We ran EV93 on a neutral O interstitial in Co2AuTe4 in I41/amd (28-atom cell) and found that its density of states N(E) averaged over approximately EF ± 0.4 eV is 0.408 states/eV per atom.

When titanium incorporated on the hafnium sublattice in Hf2NbC3 in P-3m1 (1/8 substitution) is calculated with TM, the density of states N(E) averaged over approximately EF ± 0.4 eV is 0.251 states/eV per atom.

We ran DFT-LDA on a 2D form of CrTe2I in C2/m (thickness of 2 layers) and found that its ionization energy is 5.3 eV.

When the (100) surface plane of LuPtAl in Pnma (10.0 Å thick film) is calculated with r2SCAN+SOC, the vacuum work function is 3.0 eV.

When the (100) surface plane of ScMnPt2 in I4/mmm (8.2 Å thick film) is calculated with HSE06 hybrid DFT, the theoretical band gap is 0.0 eV.

We ran HSE12s on the (10-10) surface plane of Sc3PtZn3Si2 in P-62m (11.3 Å thick film) and found that its theoretical band gap is 0.0 eV.

When BaSrAl2 in Cmcm is calculated with HSEsol, the theoretical band gap is 0.0 eV.

When In3Ga2As2Sb3 in F222 is calculated with MS-B86bl, the theoretical energy of the lowest unoccupied state relative to the highest occupied state is 0.000 eV.

When As substituting for Te in Ga4SnSb2Te in I-42m (1 in 4) is calculated with DFT-LDA (remark: doubtful: it includes the strain energy of another functional's geometry), the ΔE_sub is 0.3 eV.

When the (110) surface plane of HfCu2In in Fm-3m (4.5 Å thick film) is calculated with HSE06 hybrid DFT, the vacuum work function is 4.0 eV.

When Sr2RhPd3In4 in C222 is calculated with r2SCAN meta-GGA, the density of states N(E) averaged over approximately EF ± 0.4 eV is 0.494 states/eV per atom.

We ran DFT-LDA on S substituting for P (site 2 of 4) in Ga4NP2As in Cm (1 in 12) (remark: doubtful: it includes the strain energy of another functional's geometry) and found that its ΔE_sub is 0.1 eV.

When Ti3Au4Al in I4/mmm is calculated with DFT (PBEsol) (remark: without LO-TO splitting), the ω_max(Γ) is 267 cm-1.

When the (101) surface plane of Y2ScAu2 in P4/mbm (11.8 Å thick film) is calculated with N12, the density of states N(E) averaged over approximately EF ± 0.2 eV is 1.388 states/eV per atom.

When a neutral sulfur self-interstitial in CaSb2S4 in P1 (supercell size: 28 atoms) is calculated with DFT (PBEsol), the displacement d_max of the most displaced host atom is 1.540 angstrom.

We ran PET-MAD-S 1.6+D3(BJ) (machine-learned potential) on a 2D form of Al2B4N5P in R3 (thickness of 2 layers) and found that its cleavage energy Ecl is 0.4 J/m².

When the (0001) surface plane of hcp Co (17.9 Å thick film) is calculated with PET-OMat-S (machine-learned potential), the E_surf is 2.1 J/m². In experiments on Co (β (HCP), P63/mmc), the mean surface energy is 2.1 J/m².

When In4AlP4Sb in Imm2 is calculated with HSE06 hybrid DFT, the theoretical maximum gap around the Fermi energy is 0.968 eV and the theoretical energy of the lowest unoccupied state relative to the highest occupied state is 0.968 eV.

We ran r2SCAN meta-GGA on ruthenium incorporated on the cobalt sublattice in Mn2CoGe in F-43m (1/8 substitution) (remark: doubtful: the cells may be in different spin or electronic states, so their differences needn't come from the stated change) and found that its ΔE_sub is -1.2 eV.

When the (010) surface of CsSnFBr2 in P21/m (6.6 Å film) is calculated with r2SCAN meta-GGA (remark: doubtful: the cells may differ in a second way, such as a distortion that only some of them made, so their differences needn't come from the stated change), the electron affinity is 2.3 eV.

When the (010) surface plane of Sr2Ir2Sn in C2/c (9.1 Å thick film) is calculated with HSE06 hybrid DFT, the density of states N(E) averaged over approximately EF ± 0.2 eV is 0.379 states/eV per atom.

We ran HISS on the (110) surface plane of V3Cr5 in P4/mmm (10.1 Å thick film) and found that its vacuum work function is 4.8 eV.

We ran DFT-LDA on Ge substituting for Si in SrSiO3 in Pna21 (1 in 8) (remark: doubtful: it includes the strain energy of another functional's geometry) and found that its ΔE_sub is 4.0 eV.

We ran r2SCAN meta-GGA on Fe2Pd4Se3S in Cm and found that its density of states N(E) averaged over approximately EF ± 0.4 eV is 0.525 states/eV per atom.